Computed values

When Al₄GaN₃O₃ in Pmm2 is calculated with r²SCAN50, the energy relative to the composition-weighted average of Al₅N₃O₃ and Ga₅N₃O₃ in their Pmm2 forms is -41.69 meV/atom.

We ran LDA on AlGa₄N₃O₃ in Pmm2 and found that its energy relative to the composition-weighted average of Al₅N₃O₃ and Ga₅N₃O₃ in their Pmm2 forms is 40.74 meV/atom.